{"formula": "gas-phase reaction Ir(acac)(cod) → Ir(acac) + cod", "case": "acac: acetylacetonate, cod: 1,5-cyclooctadiene", "xc": "a collision-limit estimate on ωB97M(2)//PBE0-D3(BJ) with Lindemann falloff", "remark": "not checked against measurements", "log k upper limit (base 10, k in s⁻¹) at 300 °C and 100 Pa N₂": -26.0}
{"formula": "gas-phase reaction Al(C2H5)Br2 → Al(CH2)Br2 + CH3", "xc": "a collision-limit estimate on ωB97M(2)//PBE0-D3(BJ) with Lindemann falloff", "remark": "not checked against measurements", "log k upper limit (base 10, k in s⁻¹) at 300 °C and 100 Pa N₂": -13.6}
{"formula": "the gas-phase reaction WOCl4 → WCl4 + O", "xc": "a collision-limit estimate on CCSD(T)//PBE0-D3(BJ) with Lindemann falloff", "remark": "not checked against measurements", "log k upper limit (base 10, k in s⁻¹) at 300 °C and 100 Pa N₂": -36.2}
{"formula": "the gas-phase reaction Al(N(CH3)2)3 → Al(N(CH3)2)2 + N(CH3)2", "xc": "a collision-limit estimate on CCSD(T)//PBE0-D3(BJ) with Lindemann falloff", "remark": "not checked against measurements", "log k upper limit (base 10, k in s⁻¹) at 300 °C and 100 Pa N₂": -14.9}